Computed values

At the PBEsol level, Re diffusion along the Σ5 (210)[001] symmetric tilt grain boundary in fcc Rh (remark: the same calculation in r2SCAN missed its lab check) shows an energy of Re in the substitutional position above its ground-state configuration there of 0.00 eV, an E(Re_Rh + V_Rh pair) − E(most stable Re state there) of 1.17 eV and a relative stability of the Re interstitial/interstitialcy (energy above the lowest-energy Re state there) of 1.27 eV.